First-principles data

When the reaction Ir(MeCp)(cod)* + O* → Ir(MeCp)* + cyclo[CH(O)CH2CH2CHCHCH2CH2CH]* on Ir(111) precovered with 5.0 O per nm² (1.61 nm² cell, cod: 1,5-cyclooctadiene) is calculated with optB88-vdW//rev-vdW-DF2 (remark: the same calculation in rev-vdW-DF2 missed its lab check on clean surfaces' barriers; DFT didn't follow the whole path), the energy barrier measured from the isolated adsorbed reactants is 2.16 eV.
We ran optB88-vdW//rev-vdW-DF2 on the reaction Ru(Me-amd)2(CO)2* + O* → Ru(Me-amd)(CO)2* + CH3NC(CH3)(O)NCH3* on Ru(10-15) precovered with 5.9 O per nm² (1.69 nm² cell, Me-amd: N,N'-dimethylacetamidinate) (remark: the same calculation in rev-vdW-DF2 missed its lab check on clean surfaces' barriers; the layer rearranges into a higher form than its reference, and a lower one may exist; the search may have missed a lower arrangement of the layer; the path's real top is probably higher; only an estimate, as no saddle converged) and found that its energy barrier measured from the isolated adsorbed reactants is 1.42 eV.